compound; symmetry; case; method; remark; density of states within about 0.2 eV of the Fermi level [states/eV per atom]
ZrCuGe; Pnma; (001) surface, 11.0 Å film; r²SCAN; -; 0.604
Mg4ScZn5 (110) surface; No. 123; d_slab = 6.9 Å; HSE06; doubtful: the cells may differ in a second way, such as a distortion that only some of them made, so their differences needn't come from the stated change; 0.426